Computed values

rhombohedral HgIn (R-3m), neutral N interstitial (N(i)), Hg-rich environment, 32 atoms per supercell; SevenNet-l3i5 (machine-learned potential); formation enthalpy 1.44 eV
monoclinic YGaSc4N6 (P2/m), neutral vacancy on the N sublattice (V(N)) (site 2 of 4), supercell size: 24 atoms, reference: pure elements; DFT-PBE; formation enthalpy 3.65 eV
orthorhombic AlBN2 (Pmc2_1), neutral vacancy on the N sublattice (V(N)) (next to 2 Al and 2 B), supercell size: 64 atoms, reference: pure elements; MACE-MPA-0 (machine-learned potential); formation enthalpy 4.48 eV
alpha-germanium telluride (R3m), neutral Te-on-Ge antisite (Te(Ge)), 32-atom supercell at -1.6% equibiaxial strain parallel to (0001), Te-rich growth conditions; PET-OMAD-S (machine-learned potential); formation enthalpy 0.40 eV
tetragonal Pb3ZrTi2O9 (P4mm), neutral vacancy on the Pb sublattice (V(Pb)) (site 3 of 3), supercell size: 30 atoms, reference: pure elements; DFT-PBEsol; formation enthalpy 5.02 eV
orthorhombic TaWO4 (Cmmm), neutral vacancy on the W sublattice (V(W)), supercell size: 24 atoms, reference: pure elements; LAK (remark: doubtful: it includes the strain energy of another functional's geometry); formation enthalpy -0.46 eV
trigonal Mo2S3Se (P3m1), neutral S-on-Mo antisite (S(Mo)) (next to 6 S), supercell size: 24 atoms, reference: pure elements; DFT (LDA) (remark: doubtful: it includes the strain energy of another functional's geometry); formation enthalpy 6.17 eV
rhombohedral Mg3Zn4O7 (R3m), neutral vacancy on the Zn sublattice (V(Zn)) (site 2 of 4), supercell size: 42 atoms, reference: pure elements; PET-OMat-S (machine-learned potential); formation enthalpy 5.39 eV
L12 LuGa3, neutral Ga-on-Lu antisite (Ga(Lu)), Ga-rich environment, 32 atoms per supercell; DFT-PBE (remark: doubtful: it includes the strain energy of another functional's geometry); formation enthalpy 0.95 eV
4H-silicon carbide (P6_3mc), neutral C-on-Si antisite (C(Si)) (site 2 of 2), C-rich environment, 32 atoms per supercell; LAK (remark: doubtful: it includes the strain energy of another functional's geometry); formation enthalpy 3.61 eV
monoclinic BiSb3Se3Te3 (Cm), neutral vacancy on the Se sublattice (V(Se)) (next to 3 Sb), supercell size: 30 atoms, reference: pure elements; DFT (LDA) (remark: doubtful: it includes the strain energy of another functional's geometry); formation enthalpy 1.98 eV
tetragonal Si4C3Ge (P-4m2), neutral F interstitial (F(i)), supercell size: 32 atoms, reference: pure elements; DFT (LDA); formation enthalpy -2.27 eV
Ge7Si (Pmn21), neutral Ge vacancy (site 2 of 7), 32-atom cell, Ge-rich; SevenNet-0 (machine-learned potential); formation enthalpy 1.89 eV
BiSbSeTe2, neutral vacancy on the Sb sublattice (V(Sb)) (next to 2 Se and 4 Te) in a sheet, supercell size: 20 atoms, reference: pure elements; SevenNet-0 (machine-learned potential); formation enthalpy 1.16 eV
trigonal TaNbN (P31m), neutral B interstitial (B(i)), supercell size: 27 atoms, reference: pure elements; DFT-PBE; formation enthalpy 0.80 eV
orthorhombic InAlPSb (Pmm2), neutral Al-on-In antisite (Al(In)), supercell size: 32 atoms, reference: pure elements; PBE+D3(BJ) (remark: doubtful: it includes the strain energy of another functional's geometry); formation enthalpy -0.46 eV
MgSiO3 (R32), neutral Mg-on-Si antisite, 40-atom cell, from the pure elements; SevenNet-l3i5 (machine-learned potential); formation enthalpy 3.61 eV
B2 TiRu (Pm-3m), neutral vacancy on the Ru sublattice (V(Ru)), Ti-rich environment, 32 atoms per supercell; DFT-r2SCAN; formation enthalpy 1.29 eV
monoclinic CdZn4S5 (Cm), neutral Cd-on-Zn antisite (Cd(Zn)) (site 1 of 4), supercell size: 30 atoms, reference: pure elements; MACE-MPA-0+D3(BJ) (machine-learned potential); formation enthalpy 0.44 eV
trigonal PbSi5C6 (P3m1), neutral vacancy on the C sublattice (V(C)) (site 1 of 6), supercell size: 36 atoms, reference: pure elements; PET-OMat-S (machine-learned potential); formation enthalpy -2.68 eV
monoclinic Zr2Sn2S7Se (Cm), neutral Se interstitial (Se(i)), supercell size: 24 atoms, reference: pure elements; DFT-PBE; formation enthalpy 0.59 eV
Na3BiSe4 (I-43m), neutral Bi vacancy, 32-atom cell, from the pure elements; DFT-r2SCAN; formation enthalpy 0.77 eV
monoclinic zinc sulfide (Cm), neutral vacancy on the S sublattice (V(S)) (site 4 of 7), Zn-rich environment, 42 atoms per supercell; WC (remark: doubtful: it includes the strain energy of another functional's geometry); formation enthalpy 2.09 eV
TaNbN2 (P-6m2), neutral Nb vacancy, 36-atom cell, from the pure elements; DFT (LDA); formation enthalpy 4.03 eV
spinel zinc orthostannate, neutral Zn-on-Sn antisite (Zn(Sn)), supercell size: 28 atoms, reference: pure elements; MACE-MPA-0 (machine-learned potential); formation enthalpy 2.65 eV
cubic AlGa3Sb4 (P-43m), neutral Cu interstitial (Cu(i)), supercell size: 32 atoms, reference: pure elements; optB88-vdW (remark: doubtful: it includes the strain energy of another functional's geometry); formation enthalpy 1.91 eV
trigonal MgCd2ZnO4 (P3m1), neutral Zn interstitial (Zn(i)), supercell size: 32 atoms, reference: pure elements; DFT (LDA) (remark: doubtful: it includes the strain energy of another functional's geometry); formation enthalpy 0.37 eV
triclinic CdHgSe2 (P1), neutral vacancy on the Se sublattice (V(Se)) (site 4 of 6), supercell size: 24 atoms, reference: pure elements; MACE-MPA-0 (machine-learned potential); formation enthalpy 1.40 eV
C15 ZrZn2, neutral B interstitial (B(i)), Zr-rich environment, 24 atoms per supercell; DFT-r2SCAN; formation enthalpy 1.20 eV
hexagonal YGa2 (P6/mmm), neutral vacancy on the Y sublattice (V(Y)), Ga-rich environment, 24 atoms per supercell; RPBE (remark: doubtful: it includes the strain energy of another functional's geometry); formation enthalpy 1.83 eV
trigonal Ba3Hf2SnO9 (P-3m1), neutral vacancy on the Ba sublattice (V(Ba)) (site 2 of 2), supercell size: 30 atoms, reference: pure elements; PET-OMat-S (machine-learned potential); formation enthalpy 8.31 eV
orthorhombic Cs3Rb3Cl3IBr2 (Cmm2), neutral vacancy on the Cs sublattice (V(Cs)) (next to 2 Br, 4 Cl, 4 Cs, 2 I and 2 Rb), supercell size: 36 atoms, reference: pure elements; RPBE (remark: doubtful: it includes the strain energy of another functional's geometry); formation enthalpy 3.71 eV